According to DFT (r2SCAN), AgAu5In2 (I4/mmm) has a volume of 18.4 Å^3/atom.